Relaxed structures from a DFT study of the reaction Rh(EtCp)(cod)* → Rh(cyclo[CCH2CH2CHCHCH2CH2CH])(EtCp)* + H* on Rh(211) precovered with 7.9 O per nm²

They can include metastable forms and reference structures, such as a clean host or a free molecule. Learned potentials proposed many of the starting structures, and made any amorphous part.

A slab (O14Rh120), relaxed in rev-vdW-DF2 with the first 60 atoms held:
134
Lattice="13.4753 0 0 -2.6951 13.2031 0 0 0 27.5" pbc="T T F"
Rh 6.738 0 6
Rh -0.27 1.32 6
Rh 6.199 2.641 6
Rh -0.808 3.961 6
Rh 5.66 5.281 6
Rh -1.347 6.601 6
Rh 5.121 7.922 6
Rh -1.887 9.242 6
Rh 4.582 10.562 6
Rh -2.426 11.883 6
Rh 2.156 0.44 6.778
Rh 8.624 1.76 6.778
Rh 1.617 3.081 6.778
Rh 8.085 4.401 6.778
Rh 1.078 5.721 6.778
Rh 7.546 7.042 6.778
Rh 0.539 8.362 6.778
Rh 7.007 9.682 6.778
Rh 0 11.002 6.778
Rh 6.468 12.323 6.778
Rh 11.05 0.88 7.556
Rh 4.043 2.2 7.556
Rh 10.511 3.521 7.556
Rh 3.504 4.841 7.556
Rh 9.972 6.161 7.556
Rh 2.965 7.482 7.556
Rh 9.433 8.802 7.556
Rh 2.426 10.122 7.556
Rh 8.894 11.443 7.556
Rh 1.887 12.763 7.556
Rh 0 0 8.334
Rh 6.468 1.32 8.334
Rh -0.539 2.641 8.334
Rh 5.929 3.961 8.334
Rh -1.078 5.281 8.334
Rh 5.39 6.601 8.334
Rh -1.617 7.922 8.334
Rh 4.851 9.242 8.334
Rh -2.156 10.562 8.334
Rh 4.312 11.883 8.334
Rh 8.894 0.44 9.112
Rh 1.887 1.76 9.112
Rh 8.355 3.081 9.112
Rh 1.347 4.401 9.112
Rh 7.816 5.721 9.112
Rh 0.808 7.042 9.112
Rh 7.277 8.362 9.112
Rh 0.27 9.682 9.112
Rh 6.738 11.002 9.112
Rh -0.269 12.323 9.112
Rh 4.312 0.88 9.89
Rh 10.78 2.2 9.89
Rh 3.773 3.521 9.89
Rh 10.241 4.841 9.89
Rh 3.234 6.161 9.89
Rh 9.702 7.482 9.89
Rh 2.695 8.802 9.89
Rh 9.163 10.122 9.89
Rh 2.156 11.443 9.89
Rh 8.624 12.763 9.89
Rh 12.657 3.956 10.646
Rh 5.661 5.276 10.647
Rh 12.124 6.6 10.626
Rh 5.11 7.919 10.62
Rh 11.57 9.241 10.643
Rh 4.571 10.567 10.642
Rh 6.739 0.005 10.659
Rh 13.202 1.319 10.661
Rh 6.201 2.639 10.66
Rh 11.047 11.884 10.661
Rh 2.144 0.443 11.439
Rh 8.62 1.755 11.441
Rh 1.616 3.067 11.425
Rh 8.09 4.397 11.417
Rh 1.064 5.691 11.42
Rh 7.532 7.033 11.444
Rh 0.516 8.366 11.389
Rh 6.981 9.673 11.411
Rh -0.02 11.02 11.405
Rh 6.463 12.341 11.392
Rh 11.045 0.884 12.198
Rh 4.04 2.2 12.188
Rh 10.485 3.518 12.182
Rh 3.502 4.837 12.169
Rh 9.971 6.155 12.164
Rh 2.95 7.469 12.152
Rh 9.428 8.798 12.164
Rh 2.401 10.126 12.163
Rh 8.879 11.439 12.188
Rh 1.879 12.767 12.187
Rh 6.438 1.304 13.031
Rh 12.879 2.671 13.02
Rh 5.868 3.978 13.022
Rh 12.378 5.323 12.999
Rh 5.368 6.628 12.992
Rh 11.826 7.891 12.998
Rh 4.839 9.202 12.987
Rh 11.266 10.509 13.026
Rh 4.276 11.854 13.025
Rh 10.746 13.198 13.01
Rh 0.768 7.063 13.683
Rh 6.693 10.971 13.679
Rh 1.306 4.493 13.844
Rh 7.771 5.763 13.824
Rh 7.202 8.375 13.766
Rh 0.299 9.602 13.759
Rh 8.893 0.353 14.224
Rh 1.832 1.783 14.203
Rh 8.322 3.087 14.16
Rh -0.277 12.258 14.158
Rh 2.673 8.786 14.405
Rh 4.363 0.89 14.55
Rh 10.848 2.177 14.538
Rh 3.806 3.542 14.541
Rh 10.37 4.87 14.516
Rh 3.268 6.287 14.452
Rh 9.748 7.539 14.495
Rh 9.115 10.151 14.54
Rh 2.209 11.344 14.486
Rh 8.694 12.718 14.564
O 0.868 0.152 14.73
O 0.335 2.994 14.706
O 6.814 4.274 14.7
O -1.136 10.531 14.687
O 5.274 11.869 14.731
O 7.343 1.476 14.75
O 9.053 5.997 15.435
O 8.287 8.576 15.418
O 2.561 4.84 15.463
O 3.216 2.043 15.645
O 9.727 3.383 15.605
O 1.135 12.453 15.603
O 10.241 0.687 15.675
O 9.042 11.428 15.92
